Within DFT (PBEsol), Nb<sub>2</sub>V<sub>3</sub>Al (R-3m) is found to have an average DOS within approximately ±0.4 eV of the Fermi level of 1.068 states/eV per atom.
Within DFT-LDA, W substituting for Ti in TiMn3Ir2Al2 (P-4m2) (1 in 4) (remark: doubtful) is found to have an average DOS within approximately ±0.4 eV of the Fermi level of 0.631 states/eV per atom, a DOS spin polarization near E<sub>F</sub> of 51.39 %, a net spin magnetisation per cell of 6.474 μB and a largest atomic spin magnetic moment of 2.441 μB.
Within SOGGA, a neutral Se vacancy (site 4 of 4) in HfPt3Se8 (P-3m1) (36-atom cell) is found to have an average DOS within approximately ±0.4 eV of the Fermi level of 0.253 states/eV per atom.
Within TPSS, NbRh (P4/mmm) is found to have an average DOS within approximately ±0.4 eV of the Fermi level of 0.851 states/eV per atom.